We ran DD-r2SCAN on Hf-site As (As_Hf) in monoclinic HfO2 (P2_1/c, No. 14) (total magnetic moment 0 μB for q = +1 and 1 μB for q = 0) (remark: one charge is never the lowest (negative U); such values missed their lab check) and found that its structural relaxation energy of the q = +1 state from the atomic positions of the q = 0 state is 2.18 eV, its Huang–Rhys factor in charge state +1, starting from the geometry of charge state 0 is 53, its ħΩ (charge +1, +1/0 configuration coordinate) is 38 meV, its structural relaxation energy of the q = 0 state from the atomic positions of the q = +1 state is 2.41 eV, its Huang–Rhys factor in charge state 0, starting from the geometry of charge state +1 is 83 and its ħΩ (charge 0, +1/0 configuration coordinate) is 27 meV.